First-principles data

crystal & symmetry & theory & V/N [Å³/atom] \\
\hline
Co(OH)₂ & C2/m, monoclinic & r²SCAN+U+rVV10 & 7.9 \\
NaBaI3 & P21/c & r²SCAN+rVV10 & 44.3 \\